compound, symmetry, case, measured, method, remark, calculated E_gap [eV]
Li₂KSb, -, "(010)-cut slab, about 14 Å thick (on the ordered crystal's own axes), with In for the outermost Li", -, HISS+SOC, -, 1.09
Pd₂Y₃ (100) surface, #127, 11.5 Å film, -, HSE06 hybrid DFT, -, 0.00
Cu₉Ag (110) surface, #47, 6.3 Å film, -, r2SCAN meta-GGA, -, 0.00
In₃Sr₂ (100) surface, #43, 11.3 Å film, -, HSE06 hybrid DFT, -, 0.00
RuBi2, Pnnm, -, -, HSE06 hybrid DFT, doubtful, 0.31
PtCuGa4, P4/mmm, -, -, DFT (PBEsol), -, 0.00
MgLa3Al2, P4/mmm, -, -, r2SCAN meta-GGA, -, 0.00
Sr2InSn, P21/m, "(100) surface, 12.5 Å film", -, r2SCAN meta-GGA, -, 0.00
Sn₄AuNi (001) surface, #14, 13.2 Å film, -, HSE06 hybrid DFT, -, 0.00
PtV₃Zr₂ (101̄0) surface, #194, 8.8 Å film, -, r2SCAN meta-GGA, -, 0.00
CoAuS₂ (112̄0) surface, #194, 5.0 Å film, -, r2SCAN meta-GGA, -, 0.00
BaSbAsO₆, #149, -, -, r²SCAN+rVV10, -, 3.84
Ta5Ti3Si8, Cm, -, -, r2SCAN meta-GGA, -, 0.00
SnCr₆NbGe₅, #187, -, -, SCAN, -, 0.00
Ni₄Hf, #87, -, -, r2SCAN meta-GGA, -, 0.00
AgCu2Al4, R-3m, "(10-11) surface, 12.0 Å film", -, r2SCAN meta-GGA, -, 0.00
PtCo₂, -, "(001)-cut slab, about 11 Å thick, with Ni for the outermost Co", -, HISS, -, 0.00
Cr2Se2ClI, Pmm2, -, -, HSE06 hybrid DFT, -, 0.97
Au₂YbSi₂ (100) surface, #139, 8.5 Å film, -, HSE06 hybrid DFT, -, 0.00
GdCuGa3, I4mm, "(100) surface, 8.2 Å film", -, HSE06 hybrid DFT, -, 0.00
NiRhY₄ (010) surface, #15, 13.1 Å film, -, HSE06 hybrid DFT, -, 0.00
R-Nb₂O₅ (010) surface, #12, 3.8 Å film, bulk Nb2O5 (phase not stated): band gap 3.4 eV (approximate), HSE03, -, 4.02
Ga₂IrSc, #63, -, -, HSE06 hybrid DFT, -, 0.00
CrSeBr, #156, "two-dimensional crystal, 2 layers", -, HSE06 hybrid DFT, -, 1.90
TaZr₄C₄ (100) surface, #87, 3.6 Å film, -, HISS, -, 0.00
InCuAgAu₂, #160, -, -, HSE06 hybrid DFT, -, 0.00
GaNiV (101̄0) surface, #194, 10.7 Å film, -, HSE06 hybrid DFT, -, 0.00
SnCd₂Cs₂Te₄, #12, -, -, MS-PBEl, -, 0.98
AlAgS₂, #43, -, "AlAgS2 (chalcopyrite, I-42d): band gap 3.13 eV", PBEsol+D3, -, 2.10
MgSrGe, #62, -, -, HISS, -, 0.53
HgCd₄SeTe₄ (100) surface, #44, 9.1 Å film, -, HSE12, -, 2.21
NbMoO4, I-4m2, "(100) surface, 4.0 Å film", -, HSE12s+SOC, -, 0.00